Calculated properties

Ag$_{4}$NiPa [P4/nmm] / r²SCAN / heat of formation 0.01 eV/atom
V$_{3}$As$_{2}$Se$_{3}$ [P1] / r2SCAN+rVV10 / heat of formation -0.70 eV/atom
Ti$_{4}$YN$_{5}$ [R$\bar{3}$m] / r²SCAN / heat of formation -1.81 eV/atom
WV$_{2}$O$_{7}$ [P2$_{1}$/c] / r2SCAN+U+rVV10 / heat of formation -2.33 eV/atom
Cu4SnTe4 [P-1] / r2SCAN+rVV10 / heat of formation -0.06 eV/atom
GaCdAsO [P6$_{3}$mc] / r2SCAN+rVV10 / heat of formation -0.82 eV/atom
Mn$_{2}$SrGe [P4/nmm] / r²SCAN / heat of formation -0.39 eV/atom
KSbSeS [P2$_{1}$/m] / vdW-DF3-opt2 / heat of formation -0.72 eV/atom
Ba$_{3}$O$_{4}$ [C2/m] / r²SCAN / heat of formation -2.46 eV/atom
Zn$_{2}$Mn$_{3}$Ge$_{5}$ [Cmcm] / r²SCAN / heat of formation 0.03 eV/atom
YScZrO5 [P21/c] / r²SCAN / heat of formation -3.81 eV/atom
AgSbTe$_{3}$ [C2] / r2SCAN+rVV10 / heat of formation -0.08 eV/atom
Ru$_{3}$Mo [P6$_{3}$/mmc] / r²SCAN / heat of formation -0.05 eV/atom
CuMgSiO4 [P42/m] / r2SCAN+U / heat of formation -2.37 eV/atom
Hf4Zr3GeO16 [P-4m2] / HSE / heat of formation -3.35 eV/atom
CuFeO(OH)2F [P1] / r2SCAN+U+rVV10 / heat of formation -1.41 eV/atom
Fe$_{2}$CdOTe$_{3}$ [Pmc2$_{1}$] / r²SCAN / heat of formation -0.42 eV/atom
SnMg$_{2}$Ba [P4/nmm] / r²SCAN / heat of formation -0.47 eV/atom
Ga$_{3}$CrV$_{5}$N$_{3}$ [C2/m] / r²SCAN / heat of formation -0.80 eV/atom
Mo$_{2}$Au$_{2}$CoTe$_{5}$ [R$\bar{3}$m] / r2SCAN+rVV10 / heat of formation -0.08 eV/atom
Ti$_{6}$NiN$_{7}$ [I4/mmm] / r²SCAN / heat of formation -1.65 eV/atom
AuCAs [P2/m] / r2SCAN+rVV10 / heat of formation 0.04 eV/atom
FeAl3C3 [R3m] / r²SCAN / heat of formation 0.07 eV/atom
Sn$_{2}$BeN$_{2}$ [P2$_{1}$] / r2SCAN+rVV10 / heat of formation -0.22 eV/atom